Formula  Functional  Remark  Result
Aea2 Si2CN4(100) on Fm-3m PbPo(100)  r²SCAN+rVV10 with HSE06 band edges  -  valence band offset (Si2CN4 relative to PbPo) -2.28 eV; conduction band offset (Si2CN4 relative to PbPo) 3.35 eV
BaSnxTi1−xO3 (x = 0.75)/KTaO3 heterostructure, pseudomorphic on KNb0.75Sb0.25O3(001)  a dielectric-dependent hybrid+SOC  -  valence band offset (BaSn0.75Ti0.25O3 relative to KTaO3) -0.373 eV; calculated bandgap of BaSn0.75Ti0.25O3 4.75 eV; calculated bandgap of KTaO3 3.78 eV
HfS2/MoSe2 heterobilayer  r²SCAN+rVV10 with HSE06 band edges  -  conduction band offset (HfS2 relative to MoSe2) -1.02 eV
CuAl(11-2) (C2/m) on top of La2Zr2O7(110) (Fd-3m)  r²SCAN+rVV10 with HSE06 band edges  this method failed a lab check: a barrier's change between two metals on one substrate  n-SBH 1.48 eV; p-SBH 4.06 eV
Sb2Te3 on MoS2  r²SCAN+rVV10 with HSE06 band edges  -  conduction band offset (Sb2Te3 relative to MoS2) -0.380 eV
Rb2P3(111) (Fmmm) on top of BaSnO3(100) (Pm-3m)  r²SCAN+rVV10  -  W_sep 0.757 J/m²; shortest interatomic distance across the interface 2.73 angstrom; interface dipole Δ -1.74 eV
NdGa2(0001) (P6/mmm) on top of SiO2(101) (I-42d), fit 3  r²SCAN+rVV10 with HSE06 band edges  this method failed a lab check: a barrier's change between two metals on one substrate; 4f levels left out  n-SBH 1.81 eV; p-SBH 6.02 eV
YScO3(100) (Pnma) on top of BaSrTi2O6(100) (I4mm) [perovskite (110)]  r²SCAN+rVV10  -  W_sep 2.76 J/m²; shortest interatomic distance across the interface 1.98 angstrom; interface dipole Δ -0.154 eV
LaN(100) (Fm-3m) deposited on GaP(100) (F-43m), fit 2  r²SCAN+rVV10 with HSE06 band edges  -  valence band offset (LaN relative to GaP) -0.758 eV; conduction band offset (LaN relative to GaP) -2.33 eV
CdCl2/SnS2 heterobilayer  r²SCAN+rVV10 with HSE06 band edges  this method failed a lab check: barrier for holes  valence band offset (SnS2 relative to CdCl2) 1.54 eV
Fm-3m YB12(100) on Fd-3m HfMo2(100)  r²SCAN+rVV10  -  W_sep 6.15 J/m²; shortest interatomic distance across the interface 2.30 angstrom; work function difference (YB12 minus HfMo2) 1.65 eV
Fm-3m YSe(100) on R-3m RbTmO2(0001)  r²SCAN+rVV10  this method failed a lab check: work of separation  W_sep 0.212 J/m²
PrAlO3(11-20) (R-3c) on top of InAs(110) (F-43m)  r²SCAN+rVV10  -  W_sep 0.826 J/m²; shortest interatomic distance across the interface 2.17 angstrom; interface dipole Δ -0.356 eV
Si1−xGex (x = 0.90625)/ZnS0.5Se0.3125Te0.1875 heterostructure, pseudomorphic on Ge(110)  HSE06+SOC  -  valence band offset (Si0.09375Ge0.90625 relative to ZnS0.5Se0.3125Te0.1875) 1.37 eV; calculated bandgap of Si0.09375Ge0.90625 0.749 eV; calculated bandgap of ZnS0.5Se0.3125Te0.1875 2.19 eV
Ti5Si4(001) (P4_12_12) on top of LaP(100) (Fm-3m)  r²SCAN+rVV10  this method failed a lab check: work of separation  W_sep 1.85 J/m²
Mg2Si(110) (Fm-3m) on top of Xe(110) (Fm-3m), fit 3  r²SCAN+rVV10  -  W_sep 0.165 J/m²; shortest interatomic distance across the interface 3.56 angstrom; interface dipole Δ 0.919 eV